| Formula | Symmetry | System | Method | Remark | Result |
|---|---|---|---|---|---|
| HfSiO4 | I41/amd | Y on Hf's site next to Y on Hf's site, in its lowest form at each charge | HSEsol | the supercell may bias an open shell's anisotropy; not checked against measurements | slope of the formation energy with tensile biaxial strain in the (001) plane (charge 0) -392 meV/%; slope of the formation energy with tensile strain under uniaxial stress along [100] (charge 0, minimum over orientations) -229 meV/%; slope of the formation energy with tensile strain under uniaxial stress along [100] (charge 0, maximum over orientations) -141 meV/% |
| beta-Si3N4 | - | B_Si–Ge_Si complex, lowest-energy configuration for each charge state | DD-r2SCAN | the supercell may bias an open shell's anisotropy; not checked against measurements | slope of the formation energy with tensile biaxial strain in the (001) plane (charge 0) 6 meV/%; slope of the formation energy with tensile strain under uniaxial stress along [100] (charge 0, minimum over orientations) -11 meV/%; slope of the formation energy with tensile strain under uniaxial stress along [100] (charge 0, maximum over orientations) 12 meV/% |
| bixbyite In2O3 | #206 | Ga_In–Mo_In complex, lowest-energy configuration for each charge state | r²SCAN | the supercell may bias an open shell's anisotropy; not checked against measurements | slope of the formation energy with tensile biaxial strain in the (001) plane (charge +1, Fermi level at the valence band top, minimum over orientations) 117 meV/%; slope of the formation energy with tensile biaxial strain in the (001) plane (charge +1, Fermi level at the valence band top, maximum over orientations) 131 meV/%; slope of the formation energy with tensile strain under uniaxial stress along [110] (charge +1, Fermi level at the valence band top, minimum over orientations) 31 meV/%; slope of the formation energy with tensile strain under uniaxial stress along [110] (charge +1, Fermi level at the valence band top, maximum over orientations) 57 meV/% |
| MgO | Fm-3m | Na on Mg's site next to Na on Mg's site, in its lowest form at each charge | HSE | the supercell may bias an open shell's anisotropy; not checked against measurements | slope of the formation energy with tensile biaxial strain in the (001) plane (charge -1, Fermi level at the valence band top, minimum over orientations) -171 meV/%; slope of the formation energy with tensile biaxial strain in the (001) plane (charge -1, Fermi level at the valence band top, maximum over orientations) -150 meV/%; slope of the formation energy with tensile strain under uniaxial stress along [110] (charge -1, Fermi level at the valence band top, minimum over orientations) -96 meV/%; slope of the formation energy with tensile strain under uniaxial stress along [110] (charge -1, Fermi level at the valence band top, maximum over orientations) -47 meV/% |